Computed values

## the reaction Ru(CH3C(CH)CHC(CH2)CH3)(EtCp)* → Ru(EtCp)* + CH3C(CH)CHC(CH2)CH3* on Ru(10-15)
optB88-vdW//rev-vdW-DF2 results
remark: the same calculation in rev-vdW-DF2 missed its lab check; no saddle, as the path falls straight to the products
energy of the proposed path's top above the adsorbed reactant: 1.21 eV